First-principles data

Task: estimate the ωB97M-V/SMD//B3LYP-D4 result for the intermediate in the aqueous cleavage of the Si-O bond of Si(OH)-O at a corner of the cube Si8O12, whose other corners bear H (a cluster model of SiO2) by F⁻ (3 further explicit waters, etchant at 1 mol/L, associative path; at this point: adduct).
Answer: bond order (Wiberg) of the new Si–F linkage 0.47

Task: estimate the ωB97M-V/SMD//B3LYP-D4 result for the first transition state in the aqueous cleavage of the Si-F bond of Si(OH)3-F by OH⁻ (1 further explicit water, etchant at 1 mol/L, associative path; at this point: Si-O forms and H transfer).
Answer: Wiberg bond order between the central Si and the leaving F 0.57, intrinsic atomic orbital (IAO) charge on the Si center 1.96 e, net atomic charge of the leaving F from IAO population analysis -0.62 e and Si-O Wiberg bond order (forming bond) 0.16